[HSE] Tl2SrO2 in P-3m1: theoretical E_g (direct) = 2.69 eV, volumetric mass density = 8.07 g cm⁻³, decomposition energy (negative if stable) = -27 meV per atom